## cubic strontium difluoride
PBE+D3 results
transverse optical phonon frequency at the Γ point: 206 cm^-1
experimental value: zone-centre TO phonon = 217 cm⁻¹ (fluorite, F1u mode, infrared)

## potassium iodide (Fm-3m)
DFT (LDA) results
transverse optical phonon frequency at the Γ point: 115 cm^-1
experimental value: zone-centre TO phonon = 101 cm⁻¹ (cubic)

## lime (calcia)
optB86b-vdW results
transverse optical phonon frequency at the Γ point: 280 cm^-1
experimental value: zone-centre TO phonon = 286 cm⁻¹ (cubic, infrared reflectance)

## manganese(II) tungstate (P2/c)
DFT-HSE06 results
remark: the highest polar mode's
transverse optical phonon frequency at the Γ point: 877 cm^-1

## CsCl-type CsBr (Pm-3m)
LAK results
transverse optical phonon frequency at the Γ point: 75.6 cm^-1
experimental value: zone-centre TO phonon = 74 cm⁻¹ (CsCl structure, 300 K, inelastic neutron scattering)

## zinc chromite (Fd-3m)
DFT-r2SCAN results
remark: the highest polar mode's
transverse optical phonon frequency at the Γ point: 608 cm^-1

## K3GdF6 (P21/c)
DFT-PBE results
remark: the highest polar mode's
transverse optical phonon frequency at the Γ point: 356 cm^-1

## zinc-blende aluminium arsenide
vdW-DF2 results
transverse optical phonon frequency at the Γ point: 329 cm^-1
experimental value: zone-centre TO phonon = 361.7 cm⁻¹ (zincblende, 300 K)

## normal spinel ZFO
BLYP results
remark: the highest polar mode's
transverse optical phonon frequency at the Γ point: 443 cm^-1

## rock-salt potassium bromide (Fm-3m)
RPBE results
transverse optical phonon frequency at the Γ point: 82.9 cm^-1
experimental value: zone-centre TO phonon = 113 cm⁻¹ (infrared reflectivity oscillator fit)

## tetragonal zinc difluoride
B3LYP results
remark: the highest polar mode's
transverse optical phonon frequency at the Γ point: 357 cm^-1

## tritantalum pentanitride (Cmcm)
revPBE results
remark: the highest polar mode's
transverse optical phonon frequency at the Γ point: 811 cm^-1